- monoclinic Ni3Pd2Pt3 intermetallic (C2/m): r2SCAN meta-GGA ΔEf -0.1 eV atom⁻¹
- ZnInSnCl5 (C2/c): r2SCAN+rVV10 m*_DOS (electrons) 5.3 m₀, 300 K effective density of conduction-band states NC 3e+20 cm⁻³, spacing of the two lowest CBs 0.01 eV, effective mass (holes) 2.1 m₀, density-of-states mass md* for holes 3.1 m₀, effective density of states in the valence band at room temperature 1.4e+20 cm⁻³
- monoclinic Ba2GeSe2S2 (P2_1/m): r2SCAN+rVV10 shifted to the HSE06 gap static refractive index n(0) 2.32, optical permittivity ε_opt 5.39, index of refraction at 589 nm 2.46, long-wavelength birefringence 0.070, birefringence at 589 nm 0.140, E_onset (direct absorption, α = 1/μm) 2.73 eV
- Y2Te3 (Fddd): r2SCAN+rVV10 ⟨V_Bader⟩(Y) 16.3 Å³, ⟨V_Bader⟩(Te) 46.7 Å³
- hexagonal Sc3Ru3GeP2 (P-62m), 99Ru Mössbauer parameters: r2SCAN meta-GGA Ru Mössbauer isomer shift with respect to ruthenium metal -0.40 mm/s, electric quadrupole interaction parameter eQV_zz for ruthenium 0.30 mm/s, electric field gradient Vzz at Ru 3.83 ×10²¹ V/m², η of the EFG at Ru 0.51
- monoclinic MgNbO3F (C2/m): r2SCAN shifted to the HSE06 gap static refractive index n(0) 1.81, optical permittivity ε_opt 3.29, index of refraction at 589 nm 1.84, long-wavelength birefringence 0.142, birefringence at 589 nm 0.153, Abbe number Vd 39
- Y4PtAsS2 (P2/m): r2SCAN meta-GGA R at λ = 450 nm 29 %, R at λ = 550 nm 30 %, R at λ = 633 nm 22 %, R at λ = 650 nm 21 %
- orthorhombic Mg8Ga2Al intermetallic (Immm): r2SCAN meta-GGA electric field gradient Vzz at Ga -2.92 ×10²¹ V/m², η of the EFG at Ga 0.80, absolute value of eQV_zz/h at the gallium nucleus 12.1 MHz, highest-frequency Ga NQR line 6.64 MHz, electric field gradient Vzz at Al 0.43 ×10²¹ V/m², η of the EFG at Al 0.81
- Ta3NbOs2 (Cmmm): r2SCAN meta-GGA imaginary part of the interband dielectric function at 3 eV 25, imaginary part of the interband dielectric function at 5 eV 15
- tetragonal V5Mn4Ir intermetallic (P4/mmm): r2SCAN meta-GGA unscreened Drude plasma energy 4.07 eV, minimum principal-axis bare plasma energy ħω_p,min 3.82 eV, energy of the lowest plasmon mode 14.77 eV, solar absorptance αs (opaque) 43 %, luminous transmittance of a 10 nm thick film 23 %, spectral width of the hyperbolic regime 0.00 eV
- monoclinic NH4AsO2 (P2_1/c): r2SCAN+rVV10 absolute value of eQV_zz/h at the arsenic nucleus 222 MHz, highest-frequency As NQR line 114 MHz
- NbVCP (P63mc): r2SCAN meta-GGA ħω_p 4.29 eV, √⟨v_F²⟩ 4.69 ×10⁵ m/s, electrical resistivity times electron MFP 13.0 ×10⁻¹⁶ Ω m², lowest Drude plasma frequency 4.14 eV, Drude plasma energy (maximum over directions) 4.57 eV, resistivity × MFP along the best axis 12.2 ×10⁻¹⁶ Ω m²
- trigonal NaTbSnCl6 (sodium terbium tin chloride) (P-31c): r2SCAN+rVV10 energy spacing of the two uppermost valence bands 0.52 eV
- hexagonal NaZnAsO4 (P6_3): r2SCAN meta-GGA nearest-neighbour As–O distance 1.69 Å, nearest-neighbour Zn–O distance 1.94 Å, nearest-neighbour Na–O distance 2.31 Å
- monoclinic SrCaSiS4 (P2_1/m): r2SCAN meta-GGA nearest-neighbour Si–S distance 2.10 Å, nearest-neighbour Ca–S distance 2.84 Å, nearest-neighbour Sr–S distance 3.00 Å
- TiFe2Ni9 (P4/mmm): r2SCAN meta-GGA volume 11 A^3/atom
- trigonal Mo2Al intermetallic (P-3m1): r2SCAN meta-GGA density of electronic states at εF 0.47 per eV per atom
- trigonal Ba3MnNb2O9 (barium manganese niobium oxide) (P-3m1): r2SCAN+U first-order pressure coefficient of the electronic gap -59.2 meV/GPa, theoretical change in band gap per unit volumetric strain 8.43 eV, theoretical V(∂Eg^dir/∂V) 8.46 eV, slope of ln(magnetic moment) vs. ln(volume) 0.08, bulk modulus B 142 GPa
- tetragonal AgInSiSe4 (I-4): r2SCAN+rVV10 energy above the ground-state hull 0.0 meV per atom, atomisation energy per atom 3.58 eV atom⁻¹, crystal density 5.30 g/cc
- monoclinic Rb2Cu2US4 (rubidium copper uranium sulfide) (C2/m): r2SCAN meta-GGA separation of the two highest valence bands in the VBM spin channel 0.39 eV
- tetragonal SrAg2Ga2 intermetallic (I4/mmm): r2SCAN meta-GGA volume 22 A^3/atom
- orthorhombic Ca2Ni5Cu5 intermetallic (Pmmm): r2SCAN meta-GGA elastic constant C11 254 GPa, elastic constant C12 87.2 GPa, elastic constant C13 77.4 GPa, elastic constant C22 196 GPa, elastic constant C23 81.3 GPa, elastic constant C33 189 GPa
- tetragonal Zr5Fe4Ir intermetallic (P4/mmm): r2SCAN meta-GGA volume 17 A^3/atom
- tetragonal Co5Ni4Pt4 intermetallic (I4/m): r2SCAN meta-GGA ħω_p 4.61 eV, √⟨v_F²⟩ 3.41 ×10⁵ m/s, electrical resistivity times electron MFP 11.9 ×10⁻¹⁶ Ω m², lowest Drude plasma frequency 4.26 eV, Drude plasma energy (maximum over directions) 4.78 eV, resistivity × MFP along the best axis 11.6 ×10⁻¹⁶ Ω m²
- tetragonal Mn5Ga2Al intermetallic (I4/mmm): r2SCAN meta-GGA theoretical electronic band gap 0.0 eV
- AcPuO5 (Immm): r2SCAN meta-GGA nearest-neighbour Pu–O distance 1.87 Å, nearest-neighbour Ac–O distance 2.49 Å
- monoclinic KMnPaO5 (potassium manganese protactinium oxide) (C2/c): r2SCAN+U energy above the ground-state hull 189 meV per atom, crystal density 5.14 g/cc, formation energy with SOC -2.691 eV atom⁻¹
- trigonal CsTlHgBr6 (cesium thallium mercury bromide) (P312): r2SCAN+rVV10 electron effective mass m* 1.10 m₀
- Ba5AuBi2O (P4/mmm): r2SCAN+rVV10 Ba 5d partial density of states at the Fermi level per eV per Ba atom 0.36, Au 5d partial density of states at the Fermi level per eV per Au atom 0.013, Bi 6s partial density of states at the Fermi level per eV per Bi atom 0.003, Bi 6p partial density of states at the Fermi level per eV per Bi atom 0.064, O 2p partial density of states at the Fermi level per eV per O atom 0.005
- triclinic Li2AgPuCl8 (lithium silver plutonium chloride) (P-1): r2SCAN+U centre of gravity of the occupied Cl 3p states with respect to the top of the valence band -2.09 eV
- monoclinic BaTe2 (barium telluride) (C2/c): r2SCAN+rVV10 electric field gradient Vzz at Ba -2.13 ×10²¹ V/m², η of the EFG at Ba 0.09, absolute value of eQV_zz/h at the barium nucleus 12.1 MHz, highest-frequency Ba NQR line 6.07 MHz, electric field gradient Vzz at Te 77.2 ×10²¹ V/m², η of the EFG at Te 0.13
- cubic Ba2MgReO6 (barium magnesium rhenium oxide) (Fm-3m): r2SCAN meta-GGA optical absorption per unit volume of a small spherical particle in water between 400 and 700 nm 0.62 μm²/μm³, optical absorption per unit volume of a small spherical particle in water between 700 and 1350 nm 0.49 μm²/μm³